Calculated properties

Task: estimate the r²SCAN result for a silicon dangling bond with three carbon back bonds near the interface between SiO₂ and the polar surfaces of 4H-SiC (0.8 Å into the 4H-SiC from interface 1, the Si face, (0001), of 4H-SiC against SiO2, total charge 0, reaction: Si• + NH3 → Si-NH2 + H) (remark: one path at one site in one model; an end point may not be fully relaxed; the path dips below its start; not checked against measurements).
Answer: reaction energy, ΔE 1.81 eV

Q: What does r²SCAN give for oxygen atom at a regular site near the amorphous SiO₂/amorphous InGaZnO₄ interface, structural model 2 (4.2 Å into the amorphous InGaZnO4 from interface 1, total charge +1, reaction: O-H → H on another O, sought towards the channel's middle) (remark: one path at one site in one model; an end point may not be fully relaxed; not checked against measurements)?
A: The reaction energy, ΔE is -0.79 eV.

Q: What does HISS give for a Ge2Si≡Si• center near the interface of HfO₂/SiO₂ with Si₀.₇₅Ge₀.₂₅(001) coherently strained to Si (0.6 Å into the Si0.75Ge0.25 from interface 4, the lower (001) face of Si0.75Ge0.25 against SiO2, total charge 0, reaction: Si• + HCl → Si-Cl + H) (remark: one path at one site in one model; the released atom ends up bonded, not free; not checked against measurements)?
A: The reaction energy, ΔE is -0.30 eV.

Q: What does r2SCAN+rVV10 give for oxygen vacancy (V_O) close to the interface between amorphous HfO₂ and amorphous SiO₂ (2.0 Å into the amorphous HfO2 from interface 1, total charge 0, reaction: among the atoms of the O vacancy + H2, a step that breaks Hf-H, Hf-O, Hf-H, Hf-O, Hf-O and Hf-H and forms Hf-O, Hf-H, Hf-O, Hf-O, Hf-O, Hf-O, Hf-H, Hf-H and O-Si) (remark: one path at one site in one model; may include a change elsewhere in the stack; the start was held apart, and is no minimum; the start differs between HSE06 and r2SCAN; not checked against measurements)?
A: The reaction energy, ΔE is -1.15 eV.

Q: What does RPBE give for a Si dangling bond back-bonded to three N atoms near the interface of Si₃N₄ on the polar faces of Al₀.₂₅Ga₀.₇₅N (5.1 Å into the amorphous Si3N4 from interface 2, the N face, (000-1), of Al0.25Ga0.75N against Si3N4, total charge 0, reaction: Si• + HF → Si-F + H) (remark: one path at one site in one model; the start was held apart, and is no minimum; the path dips below its start; not checked against measurements)?
A: The reaction energy, ΔE is -0.10 eV.

Q: What does RPBE give for a regular Si-O bond near the interface of SiO2 on Si(001) (0.7 Å into the amorphous SiO2 from interface 1, total charge 0, reaction: among the atoms of Si-O + H2O, a step that breaks O-H and forms Si-O and O-H) (remark: one path at one site in one model; the reactants have a lower arrangement; not checked against measurements)?
A: The reaction energy, ΔE is 0.54 eV.

Q: What does r²SCAN give for normal Ge-Ge bond near the interface between Ge(001) and GeO₂ (1.1 Å into the Ge from interface 1, total charge +1, reaction: Ge-H-Ge → Ge-Ge + H on a nearby anion) (remark: one path at one site in one model; the products have a lower arrangement; not checked against measurements)?
A: The reaction energy, ΔE is -0.30 eV.